YAgZrS4 (space group Imma), (0 1 1) face, top layer a half layer of Y, then Ag; r2SCAN; outer atoms move out from slab middle (Y): -0.34 Å